First-principles data

* triclinic Ni2B (#2): r2SCAN meta-GGA mean Bader charge (Ni) 0.12 e, mean Bader charge (B) -0.24 e
* HgZnTe2 (Pna21): r2SCAN+rVV10 shifted to the HSE06 gap calculated onset above band gap 0.07 eV, onset of direct absorption at 10 per μm 2.52 eV, direct absorption at 589 nm 6.6 per μm, efficiency of an ideal solar cell 0.5 μm thick by direct absorption 30.3 %
* monoclinic Y4Al4O11 (#6): r2SCAN meta-GGA elastic constant (C44) 153 GPa, elastic constant (C55) 100 GPa, elastic constant (C66) 135 GPa, elastic constant (C15) -5.1 GPa, elastic constant (C25) -3.4 GPa, elastic constant (C35) -1.2 GPa
* triclinic PtGaF6 (#2): r2SCAN meta-GGA gap slope with pressure -13.5 meV/GPa, calculated gap slope with log volume 0.55 eV, calculated least direct gap slope with log volume 0.25 eV, log moment slope with log volume -0.06, hydrostatic bulk modulus 40.8 GPa
* cubic KPu4Cl12 (#204): r2SCAN+rVV10 formation energy -2.40 eV/atom
* Cr3Si-type Mo3Pt: r2SCAN meta-GGA states at the Fermi level per eV per atom of its element (Mo 4d) 0.97, states at the Fermi level per eV per atom of its element (Pt 5d) 0.59
* Sr4YZn5 (P4/mmm): r2SCAN meta-GGA shear modulus 21.2 GPa, Young's modulus 52.4 GPa, Poisson ratio 0.24, density 4.60 g/cm³, hydrostatic bulk modulus 33.0 GPa, universal anisotropy index 0.23
* monoclinic NaPb2MnF11 (#12): r2SCAN+U shifted to the HSE06 gap refractive index at long wavelengths 1.74, electronic permittivity 3.02, refractive index at 589 nm 2.16, birefringence at long wavelengths 0.157, birefringence at 589 nm 0.575, onset of direct absorption at 1 per μm 1.74 eV